First-principles data

Formula; Space group; Functional; Calculated least direct gap with spin-orbit coupling [eV]
orthorhombic Cs₄Cd₂PbGe; Amm2; r2SCAN; 0.40
orthorhombic CdSn₂S₃; Imm2; r2SCAN+rVV10; 1.06
monoclinic HgCd₂Cl₆; C2/m; r2SCAN+rVV10; 3.13
LiTl2CuCl4; Fddd; r2SCAN+rVV10; 1.79
orthorhombic Pb₂GaAlS₅; Cmc2₁; r2SCAN; 1.73
orthorhombic SnSbF₅; Pbcm; r2SCAN+rVV10; 4.49
monoclinic C₆H₂₄I₂N₄O₂; P2₁/c; r2SCAN+rVV10; 4.62
CsAg2Sc3Te6; C2/m; r2SCAN+rVV10; 0.75
monoclinic RbAcSiS₄; P2₁/m; r2SCAN+rVV10; 3.37
monoclinic Tl₂CuAsO₄; P2₁; r2SCAN; 2.17
rhombohedral NaAuH₂; R-3m; r2SCAN; 2.10
monoclinic PbSn(AsO₄)₂; C2/m; r2SCAN; 3.54
tetragonal InGe₂TaO₈; I-4m2; r2SCAN; 4.19
rhombohedral Ra₂CuO₂Br; R-3m; r2SCAN+rVV10; 2.40
orthorhombic Rb₂NaTlP₂; Ibam; r2SCAN+rVV10; 1.04
TlHg2AlBr4; P1; r2SCAN+rVV10; 2.27